GGA-PBEsol run on TiP (P63/mmc), r2SCAN structure finished: ρλ along the a axis at constant λ = 20.3 ×10⁻¹⁶ Ω m², ρ₀λ product along c (constant mean free path approximation) = 30.1 ×10⁻¹⁶ Ω m², ρλ product (constant mean free path, from the direction-averaged conductivity) = 22.8 ×10⁻¹⁶ Ω m²
r2SCAN with spin–orbit coupling run on In4PdSr (Cmcm), r2SCAN structure, axes a < c < b finished: ρλ along the a axis at constant λ = 13.1 ×10⁻¹⁶ Ω m², resistivity–mean free path product for transport along b, constant-λ approximation = 22.3 ×10⁻¹⁶ Ω m², ρ₀λ product along c (constant mean free path approximation) = 19.4 ×10⁻¹⁶ Ω m², ρλ product (constant mean free path, from the direction-averaged conductivity) = 17.4 ×10⁻¹⁶ Ω m²
r²SCAN run on C40 TaSi2, r2SCAN structure finished: ρλ along the a axis at constant λ = 19.3 ×10⁻¹⁶ Ω m², ρ₀λ product along c (constant mean free path approximation) = 20.5 ×10⁻¹⁶ Ω m², ρλ product (constant mean free path, from the direction-averaged conductivity) = 19.7 ×10⁻¹⁶ Ω m²
r2SCAN with spin–orbit coupling run on In4Rb (I4/mmm), r2SCAN structure finished: ρλ along the a axis at constant λ = 17.8 ×10⁻¹⁶ Ω m², ρ₀λ product along c (constant mean free path approximation) = 58.0 ×10⁻¹⁶ Ω m², ρλ product (constant mean free path, from the direction-averaged conductivity) = 23.2 ×10⁻¹⁶ Ω m²
GGA-PBEsol run on MoLu6Sb2 (P-62m), r2SCAN structure (remark: without dispersion, so weakly bound layers or chains may lie too far apart) finished: ρλ along the a axis at constant λ = 61.1 ×10⁻¹⁶ Ω m², ρ₀λ product along c (constant mean free path approximation) = 141 ×10⁻¹⁶ Ω m², ρλ product (constant mean free path, from the direction-averaged conductivity) = 75.3 ×10⁻¹⁶ Ω m²
GGA-PBEsol run on RhYGe (Pnma), r2SCAN structure, axes b < a < c finished: ρλ along the a axis at constant λ = 27.4 ×10⁻¹⁶ Ω m², resistivity–mean free path product for transport along b, constant-λ approximation = 16.6 ×10⁻¹⁶ Ω m², ρ₀λ product along c (constant mean free path approximation) = 26.2 ×10⁻¹⁶ Ω m², ρλ product (constant mean free path, from the direction-averaged conductivity) = 22.3 ×10⁻¹⁶ Ω m²
LAK run on Ru2Mg3 (P4132), r2SCAN structure finished: ρλ at constant λ = 32.0 ×10⁻¹⁶ Ω m²
HSE06 run on AuYGe (P63mc), r2SCAN structure (remark: its Fermi surface is small, so slight doping could change this greatly) finished: ρλ along the a axis at constant λ = 126 ×10⁻¹⁶ Ω m², ρ₀λ product along c (constant mean free path approximation) = 316 ×10⁻¹⁶ Ω m², ρλ product (constant mean free path, from the direction-averaged conductivity) = 157 ×10⁻¹⁶ Ω m²
r²SCAN run on YNiGa (Pnma), r2SCAN structure, axes b < a < c finished: ρλ along the a axis at constant λ = 14.8 ×10⁻¹⁶ Ω m², resistivity–mean free path product for transport along b, constant-λ approximation = 12.9 ×10⁻¹⁶ Ω m², ρ₀λ product along c (constant mean free path approximation) = 22.9 ×10⁻¹⁶ Ω m², ρλ product (constant mean free path, from the direction-averaged conductivity) = 15.9 ×10⁻¹⁶ Ω m²
LAK run on RhScGe (P-62m), r2SCAN structure finished: ρλ along the a axis at constant λ = 104 ×10⁻¹⁶ Ω m², ρ₀λ product along c (constant mean free path approximation) = 6.84 ×10⁻¹⁶ Ω m², ρλ product (constant mean free path, from the direction-averaged conductivity) = 18.1 ×10⁻¹⁶ Ω m²
LAK run on NiCaN (P42/mmc), r2SCAN structure finished: ρλ along the a axis at constant λ = 9.38 ×10⁻¹⁶ Ω m², ρ₀λ product along c (constant mean free path approximation) = 367 ×10⁻¹⁶ Ω m², ρλ product (constant mean free path, from the direction-averaged conductivity) = 13.9 ×10⁻¹⁶ Ω m²
GGA-PBEsol run on GaNi2Mg3 (Fd-3m), r2SCAN structure finished: ρλ at constant λ = 15.2 ×10⁻¹⁶ Ω m²